Within r²SCAN+rVV10, Fd-3m YNi2(111) on a Fm-3m YH2(111) substrate is found to have a work of interfacial separation of 1.83 J/m2, a shortest interfacial contact distance of 1.60 Å and a CPD of 0.86 eV. Sc(0001) on Nb2C(01−11) (anti-CdI2 structure) was studied in r²SCAN+rVV10, where its work of separation (WoS) equals 3.57 J/m2, its W_adh (upper limit 2 × metal surface energy) equals 3.00 J/m2, its θc equals 0 degrees and its interfacial distance equals 2.30 Å. P63/mcm Sc5Ge3(10-10) on R-3 CaSnO3(01-12) was studied in r²SCAN+rVV10 (remark: this method failed a lab check: work of separation), where its work of interfacial separation equals 3.04 J/m2. Within r²SCAN+rVV10, C2/m Ga2O3(100) on a P42/m La2Pd2O5(110) substrate is found to have a work of interfacial separation of 1.19 J/m2, a shortest interfacial contact distance of 1.87 Å and a dipole-induced potential shift at the interface of 1.02 eV.